Calculated properties

Compound; Symmetry; Case; Theory; Remark; Result
TlInTe; C2/m, #12; -; DFT (r2SCAN); -; "theoretical density 7.290 g/cm3; average nearest-neighbor distance ⟨dNN⟩ 3.117 angstrom; cell parameter a 13.27 angstrom; unit-cell parameter b 4.604 angstrom; c 8.405 angstrom; cell angle beta (conventional cell) 127.6 deg"
Cd6STe5; P3m1, #156; -; DFT (r2SCAN); -; median optical transition energy 4.584 eV
Eu4Sb2O; I4/mmm, #139; biaxially strained by +2.4% in the (001) plane, cell otherwise fixed; DFT (PBEsol); doubtful: the average over energy may be far from the value at the Fermi level itself, and can even change the other way; near-Fermi-level density of states (DOS, window half-width ≈ 0.2 eV) 1.117 states/eV per atom
V5C4N; R-3m, #166; -; DFT (r2SCAN); -; bulk modulus B0 322 GPa